Calculated properties

r2SCAN+rVV10 gives the (11-20) surface of SrAg2Zn (R3m) (9.1 Å film) a work function of 3.49 eV.